B3Cr2W (space group C2/m) by PBE -> energy of formation -0.45 eV per atom
O5S2Zn (space group Pbcn) by RPBE (remark: doubtful: it includes the strain energy of another functional's geometry) -> energy of formation -0.83 eV per atom